Calculated properties

Mg5Rh4Pd (space group P4/mmm), (110) surface, 6.6 Å film by r²SCAN => work function 4.39 eV
SrGeN2 (space group I-42d, No. 122), (110) surface, film thickness 8.0 Å by HSE06 => calculated smallest direct gap 2.979 eV
La5Sn2Ge (space group Pbam), (010) surface, 19.0 Å film by vdW-DF2 => calculated band gap 0.00 eV
Ag6Cu (space group R-3, No. 148) by PET-OMAD-S (machine-learned potential) (remark: without LO-TO splitting) => top optical phonon 176 cm⁻¹